SevenNet-0 (machine-learned potential) gives Ni₅Cu₆ (C2/m, No. 12) an atomic volume of 11.3 Å^3/atom. SCAN gives an Ag-on-Ti substitution (Ag_Ti) in cubic Laves phase TiCr₂ (Ag doping level: 25%) a mean density of states in a window of roughly ±0.4 eV centred on EF of 0.953 states/eV per atom. r²SCAN+SOC gives Hf substituting for Nb in NbCrN (P4/nmm) (1 in 8) a ΔE_sub of -1.09 eV. r²SCAN+rVV10 gives the (11-20) surface of Sc4IrCoNi2 (R-3m) (4.4 Å film) a mean density of states in a window of roughly ±0.2 eV centred on EF of 0.766 states/eV per atom. r²SCAN predicts that a (110)-oriented surface of HfTiMnRh (P4mm, No. 99) (thickness t = 4.4 Å) (remark: doubtful) has a mean density of states in a window of roughly ±0.2 eV centred on EF of 0.968 states/eV per atom, a spin polarisation near the Fermi level of -41.37 % and a largest single-site spin moment (m_max) of 3.250 Bohr magnetons. HSE06 predicts that a Se-on-Cl substitution (Se_Cl) (1-fold site) in K₄Ru₂OCl₁₀ (potassium μ-oxo-bis(pentachlororuthenate(IV))) (I4/mmm, No. 139) (1 out of 20) has a theoretical largest energy gap near the Fermi level of 1.488 eV, a theoretical gap between the highest occupied and lowest unoccupied levels of 1.488 eV, a net spin magnetic moment per cell of 1 Bohr magnetons and a largest single-site spin moment (m_max) of 1.080 Bohr magnetons. HSE06 predicts that a (010)-oriented surface of LiFeAl₂O₆ (C2/m, No. 12) (thickness t = 8.4 Å) (remark: not the ground state) has a theoretical electronic band gap of 2.75 eV. HSE06 predicts that the (010) surface of YWO4 (Cmmm) (6.9 Å film) (remark: doubtful: it includes the strain energy of another functional's geometry) has an E_surf of 0.63 J m-2. r²SCAN gives a (100)-oriented surface of NiSeO₃ (nickel selenite) (Pnma, No. 62) (thickness t = 11.7 Å) (remark: not the ground state) a net magnetization of 0.40 μB/atom. HSE06 gives a Br-on-Cl substitution (Br_Cl) (site 2 of 2) in RbYIn₂Cl₆ (R3, No. 146) (1 out of 24) a theoretical largest energy gap near the Fermi level of 4.282 eV and a theoretical gap between the highest occupied and lowest unoccupied levels of 4.282 eV. optB86b-vdW gives a neutral Ag-on-Ni antisite (next to 6 Te) in Ni2AgTe3 (P-3m1) (36-atom cell, from the pure elements) (remark: doubtful: it includes the strain energy of another functional's geometry) an E_form of 0.45 eV. rVV10 predicts that a neutral S vacancy (site 1 of 7) in NbW3S7Te (P3m1) (36-atom cell, from the pure elements) has an E_form of 3.54 eV.